Simulation summary

Formula	Symmetry	System	Theory	⟨dNN⟩ [Å]	Slab thickness d between the centres of the outermost atoms [Å]	Shortest interatomic contact [Å]
BaYCuSe3(0 1 0) slab	P21/m, monoclinic	4.1 Å film	HSE06	2.634	3.383	2.401
MnFe4Ni5(1 1 0) slab	P4/m, tetragonal	11.7 Å film	GGA-PBEsol	2.418	10.79	2.343